Simulation summary

a-In-Ga-Zn-O (In:Ga:Zn = 4:2:3) containing an H_i defect, mean over O sites bonded to 2 In + 2 Ga by r2SCAN (remark: a learned potential made the glass; not checked against measurements) => energy offset from the mean O site, q = +1 0.09 eV
oxygen vacancy (V_O) in amorphous indium gallium zinc oxide with In:Ga:Zn = 2:1:2, mean over O sites bonded to 2 In + 2 Zn by r2SCAN (remark: a learned potential made the glass; not checked against measurements) => energy offset from the mean O site, q = +2 -0.03 eV
an O vacancy in amorphous Ga-Zn oxide (Ga:Zn = 5:1), mean over O sites bonded to 4 Ga by r2SCAN (remark: a learned potential made the glass; not checked against measurements) => energy offset from the mean O site, q = +2 -0.30 eV
oxygen vacancy (V_O) in amorphous indium zinc oxide with In:Zn = 1:1, mean over O sites bonded to 2 In + 2 Zn by r2SCAN (remark: a learned potential made the glass; not checked against measurements) => energy offset from the mean O site, q = +2 0.05 eV
H at an interstitial site in amorphous In-Ga oxide (In:Ga = 1:2 at. ratio), mean over O sites bonded to 1 In + 3 Ga by r2SCAN (remark: a learned potential made the glass; not checked against measurements) => energy offset from the mean O site, q = +1 0.23 eV
interstitial H in amorphous In-Ga oxide (In:Ga = 2:1), mean over O sites bonded to 1 In + 3 Ga by r2SCAN (remark: a learned potential made the glass; not checked against measurements) => energy offset from the mean O site, q = +1 0.44 eV
vacant O site in amorphous InGaZnO4, mean over O sites bonded to 1 In + 1 Ga + 2 Zn by r2SCAN (remark: a learned potential made the glass; not checked against measurements) => energy offset from the mean O site, q = +2 -0.04 eV
interstitial H in amorphous In-Ga-Zn oxide (In:Ga:Zn = 1:4:1), mean over O sites bonded to 1 In + 2 Ga + 1 Zn by r2SCAN (remark: a learned potential made the glass; not checked against measurements) => energy offset from the mean O site, q = +1 0.12 eV
oxygen vacancy (V_O) in amorphous indium zinc oxide with In:Zn = 1:3, mean over O sites bonded to 3 In + 1 Zn by r2SCAN (remark: a learned potential made the glass; not checked against measurements) => energy offset from the mean O site, q = +2 -0.04 eV
a-In-Ga-Zn-O (In:Ga:Zn = 2:1:3) containing an H_i defect, mean over O sites bonded to 3 In + 1 Ga by r2SCAN (remark: a learned potential made the glass; not checked against measurements) => energy offset from the mean O site, q = +1 0.02 eV
oxygen vacancy (V_O) in amorphous gallium zinc oxide with Ga:Zn = 1:1, mean over O sites bonded to 3 Ga by r2SCAN (remark: a learned potential made the glass; not checked against measurements) => energy offset from the mean O site, q = +2 0.23 eV
a-In-Ga-Zn-O (In:Ga:Zn = 3:2:1) containing an H_i defect, mean over O sites bonded to 2 In + 2 Ga by r2SCAN (remark: a learned potential made the glass; not checked against measurements) => energy offset from the mean O site, q = +1 0.27 eV
a-In-Ga-Zn-O (In:Ga:Zn = 5:1:6) containing an H_i defect, mean over O sites bonded to 4 Zn by r2SCAN (remark: a learned potential made the glass; not checked against measurements) => energy offset from the mean O site, q = +1 -0.02 eV
a-In-Ga-Zn-O (In:Ga:Zn = 1:3:2) containing an H_i defect, mean over O sites bonded to 1 In + 3 Zn by r2SCAN (remark: a learned potential made the glass; not checked against measurements) => energy offset from the mean O site, q = +1 -0.24 eV
interstitial H in amorphous In-Ga-Zn oxide (In:Ga:Zn = 1:1:2), mean over O sites bonded to 1 In + 3 Zn by r2SCAN (remark: a learned potential made the glass; not checked against measurements) => energy offset from the mean O site, q = +1 -0.10 eV
oxygen vacancy (V_O) in amorphous indium gallium zinc oxide with In:Ga:Zn = 3:1:1, mean over O sites bonded to 1 In + 2 Ga + 1 Zn by r2SCAN (remark: a learned potential made the glass; not checked against measurements) => energy offset from the mean O site, q = +2 -0.15 eV